Within LDA, MoWS2Se2 (P2/m) (remark: doubtful: it includes the strain energy of another functional's geometry) is found to have an enthalpy of formation of -0.9 eV/atom.